DFT results

Compound; Space group; Case; Theory; Specific surface energy [J/m^2]
Ca6RuBi2 intermetallic; P2_1/c; (10-1) face; r2SCAN; 0.47